ordered Ba0.5Ca0.5O (space group P-6m2, no. 187) / MACE-MPA-0 (machine-learned potential) / wavenumber of the lowest-lying optical phonon at the Brillouin zone centre (negative if imaginary): 102.3 cm-1